{"compound": "vapor-phase conversion of Co(CH2CHCH2)(CO)3 and AlI3 into CoI(CO)3 and Al(CH2CHCH2)I2 by exchange of ligands", "method": "r2SCAN-D4//ωB97X-D3(BJ)", "remark": "not checked against measurements", "relative enthalpy ΔH of the singlet TS in step 1 of 2 at 298 K (separated reactants as zero) [kJ/mol]": 32.6}
{"compound": "vapor-phase conversion of TiF4 and SnCl4 into TiClF3 and SnCl3F by exchange of ligands", "method": "CCSD(T)//ωB97X-D3(BJ)", "remark": "not checked against measurements; its basis overbinds saddles with such heavy atoms, so the barrier is probably too low", "relative enthalpy ΔH of the singlet TS in step 1 of 2 at 298 K (separated reactants as zero) [kJ/mol]": 21.7}
{"compound": "bimolecular oxidative-addition reaction between Rh(CH2CHCH2)(CO)2(g) and GeH4(g) producing RhH(CH2CHCH2)(GeH3)(CO)2(g)", "method": "PBE0-D3(BJ)//ωB97X-D3(BJ)", "remark": "the same calculation in ωB97M-V missed its lab check on activation energies; part of the path wasn't followed, so the barrier may be higher", "enthalpy of the singlet transition state relative to the separated reactants at 298 K [kJ/mol]": 3.5}
{"compound": "gas-phase ligand exchange Pt(acac)2 + Al(CH3)2Cl → Pt(acac)Cl + Al(acac)(CH3)2", "system": "acac: acetylacetonate", "method": "r2SCAN-D4//ωB97X-D3(BJ)", "remark": "not checked against measurements", "relative enthalpy ΔH of the singlet TS in step 1 of 2 at 298 K (separated reactants as zero) [kJ/mol]": -11.5}